Simulation summary

| Formula | Space group | Case | Theory | Remark | Result |
|---|---|---|---|---|---|
| CsLi7(P2O7)2 | P-1 | - | DFT (r2SCAN) | - | formation energy per atom -2.54 eV per atom |
| CdAs2 | I4122 | (110) surface | band alignment (HSE06, as a correction to r²SCAN+rVV10) | about 0.5 eV more on a face of like energy | minimum HSE06 band-edge margin of the lowest-energy surface for straddling the water redox potentials at neutral pH -0.74 eV |